When Zr3In (P63/mmc, no. 194) (cell parameters taken from Ti3In) is calculated with PBEsol, the DOS within ~0.2 eV of E_F is 0.769 states/eV per atom.